{"formula": "Y2Sc3In3N8", "sg": "P-4m2", "case": "Y_{In}[0] defect (site 1 of 3), supercell of 32 atoms", "xc": "HSE", "computed width of the largest electronic gap close to E_F [eV]": 1.828, "computed occupied-unoccupied gap [eV]": 1.828}